Simulation summary

We ran r²SCAN with HSE06 band edges on Li replacing Mg in MgB2C2 in Cmce (8f site at (0, 0.22, 0.49), most favorable growth conditions for the defect) and found that its formation energy at the VBM for charge state 0 is 1.40 eV and its formation energy at the VBM for charge state -1 is 1.46 eV.